Calculations on the (101) surface of Ag4SnSb (P4/mmm) (13.6 Å film) with DFT-LDA (remark: doubtful) yield a density of states within about 0.2 eV of the Fermi level of 0.349 states/eV per atom.
Calculations on the (110) facet of Fe2AlSi (P4/mmm) (11.8 Å thick film) with MGGAC yield a density of states within about 0.2 eV of the Fermi level of 0.335 states/eV per atom, a spin polarisation near the Fermi level of -22.95 % and a largest spin moment on one atom of 2.458 μB.